{"compound": "diamond cubic Si", "space_group": "Fd-3m", "system": "interstitial Si, charge -1, C2v symmetry, local vibrational mode: the only one, mainly a stretch of Si-Si", "method": "HSE06 at r²SCAN's lattice", "harmonic frequency calculated in the 64-atom host supercell with one k-point [cm⁻¹]": 555}
{"compound": "the first intermediate in the aqueous cleavage of the Si-O bond of Si(OH)3-OSi(OH)3 (a cluster model of SiO2) by HF", "system": "3 further explicit waters, etchant at 1 mol/L, associative path; at this point: adduct", "method": "B3LYP-D4/C-PCM", "silicon–oxygen separation along the bond to the leaving group [Å]": 1.724, "Si–F distance to the incoming group [Å]": 1.740, "new bond–leaving group bond angle [deg]": 178}
{"compound": "breaking of the Si-O bond in a cluster model of SiO2, Si(OSiH3)(OH)2-OSiH3, on reaction with H3PO4 in the aqueous phase", "system": "3 additional explicit water molecules, 1 M etchant, associative mechanism", "method": "ωB97M-V/C-PCM//B3LYP-D4", "remark": "this method missed its lab check", "Gibbs free energy of the reactant complex relative to the separated reactants at 25 °C [kJ/mol]": 19.0, "relative free energy ΔG of the adduct IM1 at 25 °C (separated reactants taken as zero) [kJ/mol]": 53.2, "ΔG of TS2 vs. separated reactants (H transfer, 25 °C) [kJ/mol]": 69.9, "ΔG(IM2) relative to isolated reactants (adduct, T = 25 °C) [kJ/mol]": 63.0, "ΔGPC relative to isolated reactants (T = 25 °C) [kJ/mol]": 23.6}
{"compound": "O_i in a-In-Ga-Zn-O (In:Ga:Zn = 2:1:2)", "system": "peroxide site, distances for charge 0: r(Zn–O_a) = 1.94, 1.95 Å, r(Ga–O_b) = 1.90 Å, r(Zn–O_b) = 2.10 Å, EC − EF = 0, ref. ½O2", "method": "HISS", "remark": "a learned potential made the glass; not checked against measurements, and a related check on crystals missed; one site in one model", "charged-state formation energy (q = 0) [eV]": 0.64, "charged-state formation energy (q = -2) [eV]": -1.61}
{"compound": "reaction Pt(CH3)2(cod)* → Pt(CH2)(CH3)(cod)* + H* on Si-terminated PtSi(011) (axes b < a < c)", "system": "cod: 1,5-cyclooctadiene", "method": "r²SCAN+rVV10//rev-vdW-DF2", "remark": "this method puts whole depositions too far uphill", "reaction energy for separately adsorbed reactants and products [eV]": -1.11}
{"compound": "low-density a-InGaZnO4 (ρ = 5.24 g/cm³)", "system": "O atom (bonded to 2 In and 1 Zn at 1.99 to 2.09 Å), pristine, quenched model 7", "method": "HSE06 on r²SCAN geometries", "remark": "such values missed their lab check; a learned potential made the glass", "C_Q(¹⁷O) [MHz]": 5.43}
{"compound": "dissociation of adsorbed SiH2Cl2 into SiHCl2* and H* on Si-terminated TaSi2(10-12)", "method": "rev-vdW-DF2", "length of the breaking Si-H bond in the transition state [Å]": 2.03, "magnitude of the imaginary frequency at the transition state in the rigid-slab approximation [cm⁻¹]": 453, "net atomic Bader charges summed over the adsorbate in the transition state [e]": -0.78, "ZPE correction to the forward barrier [eV]": -0.05}
{"compound": "amorphous Si3N4, surface groups: 4.3 NH2/nm² + 4.3 NH/nm²", "system": "reaction N-H* + HfCp2Cl2 → N-Hf(C5H5)Cl2* + CpH (HfCp2Cl2 = dichlorobis(cyclopentadienyl)hafnium), 1.16 nm² surface unit cell, gas-phase pressure of 10 Pa", "method": "transition-state theory on HSE06-D3(BJ)//r²SCAN+rVV10", "remark": "r2SCAN+rVV10 missed its lab check on sticking probabilities; a higher saddle may lie on the way; its edge-sharing tetrahedra may be unusually reactive; one patch of a glass that a learned potential made; the adsorbed and transition states count from slightly different forms of the surface; the slab has a lower form; with estimated vibrations", "log10 of net reaction events per site per second at 150 °C, disregarding competing reactions": -9.9, "log10 of net reaction events per site per second at 250 °C, disregarding competing reactions": -8.5, "log10 of net reaction events per site per second at 350 °C, disregarding competing reactions": -7.5, "log10 of net reaction events per site per second at 450 °C, disregarding competing reactions": -6.8}
{"compound": "HO2⁻ oxidation of the germanium–hydrogen bond of Ge(GeH3)2F-H, a cluster representing germanium, in aqueous medium", "system": "3 additional explicit water molecules, 1 M etchant, stepwise oxidation", "method": "ωB97M-V/SMD//B3LYP-D4", "remark": "this method missed its lab check", "Gibbs free energy of the reactant complex relative to the separated reactants at 25 °C [kJ/mol]": 10.2, "free energy ΔG of the reaction intermediate referenced to infinitely separated reactants (adduct, 25 °C) [kJ/mol]": -13.3, "ΔGPC relative to isolated reactants (T = 25 °C) [kJ/mol]": -382.5}
{"compound": "cyclo[CH2CH2CH2CHCH] on Si-terminated tetragonal MoSi2(112)", "method": "rev-vdW-DF2", "shortest C–Si bond length between adsorbate and surface [Å]": 1.91, "longest C-C bond length in the adsorbate [Å]": 1.56}
{"compound": "amorphous 4:1:1 indium-gallium-zinc oxide", "system": "O atom (bonded to 2 In and 1 Ga; 3.42 Å from the defect) at an O vacancy (charge 0; the missing O was bonded to 2 In and 2 Ga; nearest metals Ga at 1.5 Å, Ga at 1.7 Å, In at 2.3 Å, In at 2.4 Å and Ga at 3.4 Å)", "method": "HSE06 on r²SCAN geometries", "remark": "such values missed their lab check; a learned potential made the glass; the structure isn't a minimum in HSE06", "C_Q(¹⁷O) [MHz]": 4.05}
{"compound": "bare TiN(100) slab", "system": "reaction SiH3(NSi2H6) → SiH2(NSi2H6)* + H*, 1.16 nm² surface unit cell", "method": "RPBE//r²SCAN+rVV10", "remark": "r2SCAN+rVV10 missed its lab check on barriers", "activation energy Ea referenced to the adsorbed state [eV]": 1.10, "transition-state energy referenced to the reactants at infinite separation [eV]": 1.29}